First-principles data

SF6 adsorbed on fluorinated monoclinic HfO2(001), with 7.6 bridging F per nm², coverage 0.95 per nm², intact / r²SCAN+rVV10 (remark: one of several forms of this termination; the surface is metastable, as it has a lower form) / shortest interfacial F-Hf bond, adsorbate F to substrate Hf 2.61 Å / largest-magnitude change in S-F bond length on adsorption (signed) 0.042 Å